Within ωB97M-V/C-PCM//B3LYP-D4, the aqueous oxidation of the Si-H bond of Si(BH3⁻)(SiH3)(OH)-H (a cluster model of silicon with boron) by HO2⁻ (3 additional explicit water molecules, 1 M etchant, stepwise oxidation) (remark: this method missed its lab check; the change with temperature is unreliable; continuum solvation is poor at so high a charge) is found to have a log10 k (Eyring, per bond, k in s⁻¹, 80 °C, 1 M etchant) of -1.6.
the aqueous cleavage of the Si-O bond of SiF3-OSiH3 (a cluster model of SiO2) by NH3 (3 further explicit waters, etchant at 1 mol/L, associative path) was studied in LC-ωPBE-D3(BJ)/SMD//B3LYP-D4 (remark: this method missed its lab check; the change with temperature is unreliable), where its log10 k (Eyring, per bond, k in s⁻¹, 80 °C, 1 M etchant) equals 1.2.
Within LC-ωPBE-D3(BJ)/SMD//B3LYP-D4, Ge–Si bond cleavage in GeH3-SiH3 (a cluster model of SiGe) by HF in aqueous solution (reactants plus 3 explicit H2O, etchant conc. 1 M, direct non-adduct route) (remark: this method missed its lab check; the change with temperature is unreliable; ωB97M-V's barriers for Ge and SiGe are far above those from measured etch rates) is found to have a log10 k (Eyring, per bond, k in s⁻¹, 80 °C, 1 M etchant) of -14.5.
Within DLPNO-CCSD(T)/CBS//B3LYP-D4 plus ωB97M-V/SMD solvation, the reaction of H3O⁺(aq) with the GaP model cluster Ga(OH)2(H2O)-PH2 that hydrolyzes the Ga–P bond (no further explicit waters, etchant at 1 mol/L, hydrolysis) (remark: this method missed its lab check; the change with temperature is unreliable; the metal has fewer neighbors than in many solids, so may react far more easily than its film; the metal may hold too few waters; with so few waters the separated reactants lie too high, so the etchant seems too reactive; ωB97M-V's barriers on metals are below measured ones) is found to have a log10 k (Eyring, per bond, k in s⁻¹, 80 °C, 1 M etchant) of 0.0 and a log10 k (Eyring, per bond, k in s⁻¹, 160 °C, 1 M etchant) of 2.3.
Within PBE0-D3(BJ)/SMD//B3LYP-D4, the cleavage of the Si-Cl bond in SiCl2(OH)-Cl by aqueous F⁻ (microsolvated by 3 extra waters, 1 mol/L etchant, associative route) (remark: this method missed its lab check; the change with temperature is unreliable) is found to have a log10 k (Eyring, per bond, k in s⁻¹, 80 °C, 1 M etchant) of 5.4.
the aqueous cleavage of the Si-O bond of Si(CH3)2(OH)-OSiH3 (a cluster model of a low-k organosilicate) by water (helped by H3PO4) (3 further explicit waters, etchant at 1 mol/L, associative path) was studied in PBE0-D3(BJ)/SMD//B3LYP-D4 (remark: this method missed its lab check; the change with temperature is unreliable), where its log10 k (Eyring, per bond, k in s⁻¹, 80 °C, 1 M etchant) equals -3.5 and its log10 k (Eyring, per bond, k in s⁻¹, 160 °C, 1 M etchant) equals -2.5.
Si–O bond cleavage in SiF3-OSiF3 (a cluster model of SiO2) by HF in aqueous solution (microsolvated by 3 extra waters, 1 mol/L etchant, associative route) was studied in LC-ωPBE-D3(BJ)/SMD//B3LYP-D4 (remark: this method missed its lab check; the change with temperature is unreliable), where its log10 k (Eyring, per bond, k in s⁻¹, 80 °C, 1 M etchant) equals 7.1.
Within PBE0-D3(BJ)/SMD//B3LYP-D4, the aqueous cleavage of the Si-O bond of Si(OH)F2-OSiH3 (a cluster model of SiO2) by HF with HCl (3 further explicit waters, etchant at 1 mol/L, its parts already together, associative path) (remark: this method missed its lab check; the change with temperature is unreliable) is found to have a log10 k (Eyring, per bond, k in s⁻¹, 80 °C, 1 M preassociated etchant) of 3.7.